We ran LDA on rhombohedral GaMg2Ge in R3m and found that its formation energy is 0.06 eV per atom.
We ran r2SCAN on GdSnN in P4/nmm and found that its formation energy is -0.80 eV per atom.
We ran TM on trigonal HfRuI6 in P-31m (remark: doubtful: it includes the strain energy of another functional's geometry) and found that its formation energy is -0.86 eV per atom.
When NiAu2In in P4/mmm is calculated with HSE06 (remark: doubtful: it includes the strain energy of another functional's geometry), the formation energy is -0.09 eV per atom.
We ran optB88-vdW on monoclinic W4SeS3Te4 in Pm and found that its formation energy is -0.37 eV per atom.
We ran PBEsol on tetragonal Zr4HfRu in P4/mmm and found that its formation energy is -0.19 eV per atom.
We ran LDA on Hf5Ag in P4/mmm and found that its formation energy is -0.04 eV per atom.
When cubic LiHfRhGe in F-43m is calculated with PBEsol, the formation energy is -0.76 eV per atom.
When Pt5Ag in P4/mmm is calculated with LDA+SOC (remark: doubtful: it includes the strain energy of another functional's geometry), the formation energy is 0.03 eV per atom.
We ran r2SCAN on tetragonal Ba4Mg3ZnGe4 in I-42m and found that its formation energy is -0.61 eV per atom.
When Pd4AuCuSn2 in Amm2 is calculated with r2SCAN, the formation energy is -0.34 eV per atom.
When trigonal In2GaNAs2 in P3m1 is calculated with PBEsol, the formation energy is -0.05 eV per atom.
We ran r2SCAN on tetragonal CaRhNiGe2 in I-4m2 and found that its formation energy is -0.67 eV per atom.
When orthorhombic Ni5Al3 in Cmmm is calculated with LDA, the formation energy is -0.59 eV per atom.
We ran rSCAN on Ta3ZrC4 in P-6m2 (remark: doubtful: it includes the strain energy of another functional's geometry) and found that its formation energy is -0.70 eV per atom.
We ran PBEsol+D3(BJ) on BeZn3Se4 in I-42m and found that its formation energy is -0.64 eV per atom.
We ran WC on tetragonal MgAu2S4 in I4_1/a and found that its formation energy is -0.42 eV per atom.
When cubic Fr2KYI6 in Fm-3m is calculated with SCAN+rVV10, the formation energy is -1.89 eV per atom.
We ran HSE06 on rhombohedral Ta2Nb3V in R-3m and found that its formation energy is 0.02 eV per atom.
When TiSnS3Te in P3m1 is calculated with rVV10, the formation energy is -0.76 eV per atom.
We ran PET-MAD-S 1.6 (machine-learned potential) on tetragonal SrPtZn in P4/nmm and found that its formation energy is -0.77 eV per atom.
We ran r2SCAN on rhombohedral Mg4S5O3 in R3 and found that its formation energy is -1.38 eV per atom.
When tetragonal Y8Ru2CoNi in P422 is calculated with r2SCAN, the formation energy is -0.21 eV per atom.
When monoclinic Zr2TaNbO8F2 in P2 is calculated with LDA (remark: doubtful: it includes the strain energy of another functional's geometry), the formation energy is -3.48 eV per atom.
We ran r2SCAN on tetragonal Ni5ZnSe in P4/mmm and found that its formation energy is -0.11 eV per atom.
We ran PET-MAD-S 1.6 (machine-learned potential) on In3Al2NAs4 in R3m and found that its formation energy is -0.30 eV per atom.
We ran AM05 on hexagonal Ti6InSn2 in P-62m and found that its formation energy is -0.21 eV per atom.
We ran r2SCAN+rVV10 on tetragonal MgLaNO in P4/mmm and found that its formation energy is -2.01 eV per atom.
We ran PBEsol on monoclinic Cs2AcLaS4 in P2/m and found that its formation energy is -1.91 eV per atom.
When TaMo2Mn in Immm is calculated with TM, the formation energy is -0.02 eV per atom.
We ran PBEsol on Ag2Al in Cm and found that its formation energy is -0.10 eV per atom.
We ran HSE06 on orthorhombic Ba2Au in Amm2 (remark: doubtful: it includes the strain energy of another functional's geometry) and found that its formation energy is -0.46 eV per atom.